Calculated properties

Formula; Symmetry; Case; Theory; Remark; Length of the most stretched Al–Al bond at 20% tensile strain [Å]; Length of the most stretched Al–Al bond at 22.5% tensile strain [Å]; Length of the most stretched Al–Al bond at 25% tensile strain [Å]; Length of the most stretched Al–Al bond at 27.5% tensile strain [Å]; Length of the most stretched Al–Al bond at 30% tensile strain [Å]; Length of the most stretched Al–Al bond at 32.5% tensile strain [Å]
cubic aluminum; #225; under a constant hydrostatic pressure of 4 GPa, in tension along [100], other stresses relaxed, stress and strain counted from the hydrostatic state; r²SCAN; past the first instability in r2SCAN; 3.028; 3.064; 3.101; 3.138; 3.175; 3.213